Task: estimate the HSE06 result for Cd$_3$Mg$_3$S$_4$Te$_2$ [Pm].
Answer: theoretical maximum gap around the Fermi energy 1.829 eV and theoretical HOMO-LUMO gap 1.829 eV

Task: estimate the PET-OMat-S (machine-learned potential) result for the (11$\bar{2}$0) facet of yttrium nickel selenide (Y$_2$Ni$_2$Se) [R$\bar{3}$m] (7.8 Å film).
Answer: γ$_{surf}$ 1.2 J m-2

Q: What does PBEsol give for CsIO$_6$Sr$_2$ [R3]?
A: The single-crystal elastic constant C44 is 20.45 GPa, the Poisson's ratio from the Hill-averaged bulk and shear moduli is 0.346, the aggregate compressional wave velocity V$_P$ is 4.283 km s⁻¹, the transverse sound velocity v$_t$ of the polycrystalline aggregate is 2.079 km s⁻¹ and the elastic-constant Debye temperature T$_D$ is 266.2 K.

Q: What does HSEsol give for a neutral S interstitial in RbHS [Cmcm] (24-atom cell)?
A: The theoretical maximum gap around the Fermi energy is 3.696 eV and the theoretical HOMO-LUMO gap is 3.696 eV.

Task: estimate the PET-OMat-S (machine-learned potential) result for calcium platinum boride (CaPt$_6$B$_2$) [P6/mmm].
Answer: arithmetic mean of the Voigt and Reuss shear moduli 37.72 GPa, polycrystalline Young's modulus (Hill) 104.8 GPa, single-crystal elastic constant C11 241.6 GPa, single-crystal elastic constant C12 113.1 GPa, single-crystal elastic constant C13 87.74 GPa and single-crystal elastic constant C33 363.4 GPa

Q: What does SOGGA give for TiNb2Co8Al [Fmm2] (remark: doubtful: the average over energy may be far from the value at the Fermi level itself, and can even change the other way)?
A: The electronic density of states near the Fermi level (within about 0.4 eV) is 0.925 states/eV per atom.

Q: What does r2SCAN give for the intermetallic TaCo(110) surface [Cmcm] (8.5 Å film)?
A: The work function is 4.2 eV.

Q: What does PBEsol give for the (110) surface of TiV2Ir [F-43m] (8.5 Å film)?
A: The work function is 4.7 eV.

Q: What does LDA give for a free-standing 2D crystal of SSe$_3$SnTa [Pm] (4 layers)?
A: The electronic density of states near the Fermi level (within about 0.2 eV) is 0.403 states/eV per atom.

Q: What does PBEsol give for P$_3$SbSc$_5$Se [Cm]?
A: The electronic density of states near the Fermi level (within about 0.4 eV) is 0.240 states/eV per atom and the mixing energy relative to Sc$_5$Sb$_4$Se and Sc$_5$P$_4$Se in the I4/m structure is 40.07 meV atom⁻¹.

Q: What does r²SCAN+rVV10 give for a free-standing 2D crystal of ordered MgBr$_{0.5}$I$_{1.5}$ [Pm] (2 layers)?
A: The electron band mass is 0.42 mₑ.

Q: What does r2SCAN give for a neutral Ir antisite on the Ta site ($\mathrm{Ir_{Ta}}$) in intermetallic LaTa$_2$Ir$_2$ [I4/mmm] (25-atom cell)?
A: The mean outward relaxation of the nearest neighbours around the defect is 0.197 angstrom and the maximum change in position of a host atom is 0.200 angstrom.